At the r2SCAN level, MoTaN (P4/nmm) shows a mass density of 13.06 g/cm^3, an energy of cohesion of 7.01 eV/atom and a DOS at the Fermi level of 0.235 per eV per atom.
At the PBEsol level, Pt₂MnLu₂ (Immm) shows a total magnetic moment per atom of 0.00 μB/atom.
According to r2SCAN+rVV10, ZrSr₂Cl₈ (P2₁/c) has a formation energy from the elements of -2.51 eV/atom.
According to r2SCAN+U, V₂MnO₅ (C2/c) has an E_hull (compound itself excluded from the hull) of 32 meV per atom.
According to r2SCAN, LiK₃SiO₄ (C2) has a mass density of 2.51 g/cm^3, an E_hull (compound itself excluded from the hull) of 33 meV per atom and an energy of cohesion of 4.54 eV/atom.
According to r2SCAN+rVV10, Ho2S3 (R-3) has a cell volume per atom of 25.6 A^3/atom.
According to r2SCAN+D4, SiPH₆Br (R3) has a mass density of 1.59 g/cm^3 and an E_hull (compound itself excluded from the hull) of 24 meV per atom.
According to PBE, K3Tl3Cr2Se6 (P-62m) has a total magnetic moment per atom of 0.00 μB/atom.
At the PBE level, PbS₂O₇ (lead pyrosulfate) (C2/c) shows a cell volume per atom of 19.1 A^3/atom.
According to HSE06, Bi₂Sr₂O₃Se₂ (C2) has a calculated min. direct gap of 2.19 eV.
At the r2SCAN level, CsCH3 (P63mc) shows a total magnetic moment per atom of 0.00 μB/atom.
At the HSE06 level, BaAg₂Te₂ (Pnma) shows a calculated Eg of 1.46 eV.
According to r2SCAN+U+rVV10, CrNa₂F₄ (P2₁/c) has a calculated min. direct gap of 2.50 eV.
According to r2SCAN, AlLiGeO₄ (I4̄) has a formation energy from the elements of -2.44 eV/atom.
At the r2SCAN+rVV10 level, Au₃K₂CsS₃ (Cmcm) shows a formation energy from the elements of -0.85 eV/atom.
At the r2SCAN level, VCsF₃ (P6₃/mmc) shows a cell volume per atom of 18.1 A^3/atom.